Simulation summary

## monoclinic NaMn₃O₆ [P2₁/m]
r2SCAN+U results
ρ: 4.04 g/cm^3
E_hull (compound itself excluded from the hull): 61 meV/atom

## tetragonal ordered Cs₀.₂₅Li₀.₇₅MnSb [I4mm]
r2SCAN+rVV10 results
ρ: 4.88 g/cm^3
atomization energy per atom: 3.04 eV/atom